r2SCAN predicts that an indium dopant on a cobalt site in CsCl-type CoFe (1 in 16) has a lattice constant a of 2.863 Å, a mean distance from the doped site to its 8 nearest neighbours of 2.586 Å and a change in volume per atom of 2.694 %.

r2SCAN predicts that Mg<sub>2</sub>Au<sub>2</sub>Ag [P4/mbm, tetragonal] has a lattice constant a of 7.532 Å and a lattice constant c of 3.241 Å.